Calculated properties

According to AM05, LaMoO4 (space group I4_1/amd) has a magnetization M of 0.16 μB/atom.
At the MACE-MPA-0 (machine-learned potential) level, AuSnSb (space group F-43m) shows a bulk modulus of 65 GPa.
At the vdW-DF2 level, PbCdZn2Se4(100) (space group I-4) (thickness t = 15.3 Å) (remark: doubtful: it includes the strain energy of another functional's geometry) shows a specific surface energy of 0.38 J m⁻².
According to PBEsol+SOC, Co replacing Mo in tetragonal strontium molybdate(VI) (doped with 25% cobalt) has a cell spin magnetic moment of 1.005 μ_B, a largest local magnetic moment (spin contribution) of 0.487 μ_B and a maximum absolute local orbital moment of 0.013 μ_B.
At the DFT (r2SCAN) level, Pt5Cu3 (space group R-3m) shows a formation energy from the elements of -0.17 eV per atom.
According to DFT (PBEsol), Cu2AsCl(11-20) (space group P3m1) (thickness t = 8.3 Å) has a WF of 5.42 eV.
According to hybrid DFT (HSE06), a neutral Si vacancy (site 5 of 6) in ordered Sn0.1Ge0.3Si0.6 (space group Cm) (30 atoms/cell) (remark: doubtful: the moment doesn't fit the electron count, so bands are partly filled on this k-mesh) has a calculated occupied-unoccupied gap of 0.000 eV, a cell spin magnetic moment of 1 μ_B and a largest local magnetic moment (spin contribution) of 0.072 μ_B.
According to hybrid DFT (HSE06), BaVRuO6(11-20) (space group P312) (thickness t = 10.2 Å) (remark: not the ground state) has a largest local magnetic moment (spin contribution) of 1.224 μ_B.